Computed values

HSE06+D3(BJ) run on InSb2Se, sheet, two layers, parallel, Sb over Sb (remark: doubtful) finished: workfunction = 5.31 eV
WC run on cubic CaCuBi (#216) finished: average DOS within approximately ±0.4 eV of the Fermi level = 0.100 states/eV per atom
rMS-RPBEl run on Ti6SnPb (P-3), 3 + 3 superlattice (remark: doubtful: it includes the strain energy of another functional's geometry) finished: ΔHf = -0.24 eV per atom
WC run on cubic TiRhCu₄ (#216) finished: average volume per atom = 12.4 Å3/atom